Calculated properties

* Ti2RuAl (Fm-3m): GGA-PBEsol cell volume per atom 14.9 Å^3/atom